Calculated properties

With GW (G₀W₀@r²SCAN), we obtain for La4N2Se2S [C2/m] a calculated energy gap of 1.78 eV.
With HSE06, we obtain for EuSn$_2$P$_2$ [R$\bar{3}$m] a calculated energy gap of 0.00 eV.